nickel niobium oxide (NiNb₂O₆) (space group P4₂/mnm) by r2SCAN => max. atomic moment 1.64 Bohr magnetons, μ_0M_s 0.00 T, E(lowest non-FM order) − E(FM) -8 meV per magnetic atom
Mg-Zr compound Mg₄Zr₃ (space group I4/mmm) by r2SCAN+rVV10 => calculated density 3.93 g/cm^3, ΔE vs. competing phases 12 meV atom⁻¹, cohesive energy per atom 3.60 eV/atom, density of states at the Fermi level 0.60 per eV per atom
tin tantalum telluride (Sn₁₅TaTe₁₆) (space group R3m) by r2SCANh => magnetic moment per atom 0.1 μB per atom
Ir3Ge (space group I4/mcm), (101) surface by r2SCAN => r2SCAN energy change on adsorption of H₂O without dissociation -0.55 eV